Calculated properties

Compound, Space group, Method, GH [GPa], Young's modulus (Voigt–Reuss–Hill average) [GPa], Mixing energy relative to SiGe and SiC in the F-43m structure [meV atom⁻¹], Isotropic Poisson ratio (VRH), Vickers hardness HV from an empirical formula [GPa], Longitudinal wave velocity of the polycrystalline aggregate [km/s]
Si4GeC3, "P-43m, no. 215", PET-OMat-S (machine-learned potential), 113.6, 273.9, 379.3, 0.206, 17.15, 9.272